Pt2Pd2Ni2AlGa (space group Pmmm), 1/1 SL by PET-OMat-S (machine-learned potential) -> V/N 13.8 Å^3/atom